Calculated properties

amorphous InGaZnO4, O atom (bonded to 1 In, 1 Ga and 2 Zn; 3.75 Å from the defect) at interstitial H (charge +1; as a hydroxyl; nearest metals Zn at 2.5 Å, In at 2.6 Å, Ga at 3.0 Å, In at 3.0 Å and In at 3.2 Å)
functional: r²SCAN
remark: not checked against measurements; a learned potential made the glass; includes a lasting rearrangement of the glass; without the cell's charged background, about 0.2 eV higher per unit of positive charge; with the core hole its sign may differ
initial-state O 1s core-level shift (CLS) from the mean O binding energy in the defect-free film: 0.57 eV
ΔE_B(O 1s, initial state) with respect to the same site in the defect-free cell: -0.08 eV